| formula | space group | system | functional | remark | result |
|---|---|---|---|---|---|
| HfAsTe(010) slab | #71 | - | r2SCAN meta-GGA | - | work function 4.9 eV |
| Bi2MnTe4 (manganese bismuth telluride) | #166 | - | rev-vdW-DF2 | - | theoretical density 7.38 g/cm³; formation energy ΔE_cp relative to the most competing phases 38 meV atom⁻¹ |
| SrNi2As2(101) slab | #139 | sites: 1 | RPA, on RPBE's structures | - | S adsorption energy (RPA) -1.05 eV |
| GdCdIn2(010) slab | #63 | - | r2SCAN meta-GGA | - | work function 4.0 eV |
| TiPd5Si(001) slab | #123 | sites: 1 | RPA, on RPBE's structures | - | H adsorption energy (RPA) -0.35 eV; OH adsorption energy (RPA) -1.15 eV; ΔE_H* − ΔE_OH* at the RPA level 0.80 eV |
| HfMoGe(101) slab | #62 | - | DFT (PBEsol) | - | work function 3.9 eV |
| TmBi2O4I | #123 | - | r2SCAN meta-GGA | 4f moments left out | magnetization M 0.0 μ_B/atom |
| HoNi2Si3 | #139 | - | r2SCAN meta-GGA | - | volume per atom 15 A^3/atom |